Simulation summary

In experiments on Co3Ta (α, Cu3Au type, Pm-3m), the density is 12.25 g/cm³ (X-ray density, metastable phase, X-ray diffraction). r²SCAN gives Co3Ta (P6_3/mmc) a ρ of 12.54 g/cm³, an energy relative to competing phases of 21 meV/atom, a cohesive energy Ec of 5.62 eV per atom and a density of states at the Fermi level of 0.80 per eV per atom.